DFT results

Formula  Space group  Case  Method  Result
HfOS  P213  (221) surface  r2SCAN meta-GGA  specific surface energy 1.01 J/m²
2H-TaS2  P63/mmc  -  r2SCAN+rVV10  mean surface energy of the equilibrium morphology 0.426 J/m²; area fraction of the dominant facet family in the Wulff shape 68 %; flatness of the minimum-surface-energy crystal shape 4.76; elongation ratio of the Wulff shape 1; sphericity of the equilibrium crystal shape 0.64; energy of formation for a particle 5 nanometres in size -1.111 eV atom⁻¹
RbLaF4  Pnma  -  r2SCAN meta-GGA  elongation ratio of the Wulff shape 1.02; flatness of the minimum-surface-energy crystal shape 1.207; area fraction of the dominant facet family in the Wulff shape 34 %; mean surface energy of the equilibrium morphology 0.46 J/m²; energy of formation for a particle 5 nanometres in size -3.944 eV atom⁻¹; sphericity of the equilibrium crystal shape 0.93
BeZnGe2As4 (101) surface  I-4  -  r2SCAN meta-GGA  specific surface energy 0.81 J/m²
SrLa3MgAlO8  Amm2  -  r2SCAN meta-GGA  high-frequency dielectric constant 4.25; lowest zone-center optical phonon frequency 50 cm⁻¹; maximum zone-center phonon frequency with LO-TO splitting 751 cm⁻¹
Tl16Hg7TaTe16  P1  -  r2SCAN+rVV10  net magnetic moment μ 0.00 μ_B/atom
Ca7Mo4O19  C2/m  -  r2SCAN meta-GGA  net magnetic moment μ 0.00 μ_B/atom
BiTiNbO6  P1  -  r2SCAN+U  net magnetic moment μ 0.00 μ_B/atom
KSbTe2  R-3m  -  r2SCANh  ΔH_f -0.62 eV atom⁻¹
W3Ru5B2  P4/mbm  -  r2SCAN meta-GGA  theoretical density 13.98 g/cc; E_hull (compound itself excluded from the hull) 82 meV atom⁻¹; energy of cohesion 6.88 eV atom⁻¹; N(E_F) 0.79 per eV per atom
MgCd2O3  P-3m1  -  HSEsol  theoretical VBM–CBM gap 2.12 eV
CuHg2InSe4  Pmn2_1  neutral vacancy on the copper sublattice (V_Cu)  r2SCAN meta-GGA  net moment change per monovacancy (ΔM_vac) 0.00 Bohr magnetons